Computed values

When NdAlH$_{6}$ (11$\bar{2}$0) in R$\bar{3}$m, No. 166 (6.3 Å slab) is calculated with HISS (remark: doubtful: this k-mesh is coarse for a metal), the electron affinity χ is 2.75 eV.